First-principles data

According to PBEsol, alpha-dilithium oxide ([111] axis strained uniaxially by +3%) has a direction-averaged hole mass mh (harmonic mean) of 1.374 mₑ, an elastic strain energy of 2.679 meV atom⁻¹ and a uniaxial tensile stress (negative in compression) of 3.885 GPa.